DFT results

| compound | space group | system | functional | work function [eV] |
|---|---|---|---|---|
| Zr4SnB2N2 | Pmmn, orthorhombic | (001) face | r²SCAN | 4.9 |